Simulation summary

Formula & Symmetry & Functional & ΔH_mix relative to B2Al2NP3 (C2) and B2Al2NAs3 (C2) [meV per atom] \\
\hline
monoclinic B2Al2NAsP2 & C2, no. 5 & RPA@r2SCAN & -17.99 \\